Computed values

Crystal & Case & Method & Result \\
\hline
ring-C6 adsorbed on Al-terminated Al3Ta(110) & ring-C6: a ring of bare carbon atoms & rev-vdW-DF2 & nearest surface Al distance from adsorbate C 1.91 Å; nearest surface Ta distance from adsorbate C 2.36 Å; intra-adsorbate C–C bond length 1.43 Å \\
cyclo[CCHCH2CHCHCHCHCH] adsorbed on Al-terminated θ-CuAl2(001) & - & rev-vdW-DF2 & nearest surface Al distance from adsorbate C 1.99 Å; longest C–C bond in the adsorbed species 1.55 Å \\
CH$_2$CCH adsorbed on Al$_3$Sc(111) exposing both Al and Sc atoms & - & rev-vdW-DF2 & nearest surface Al distance from adsorbate C 1.99 Å; nearest surface Sc distance from adsorbate C 2.28 Å; intra-adsorbate C–H bond length 1.10 Å; longest C–C bond in the adsorbed species 1.46 Å \\
cyclo[CH$_2$CH$_2$CH$_2$CH$_2$CHCH]/RuAl(100) adsorption system (Al-terminated surface) & - & rev-vdW-DF2 & nearest surface Al distance from adsorbate C 2.05 Å; longest C–C bond in the adsorbed species 1.56 Å \\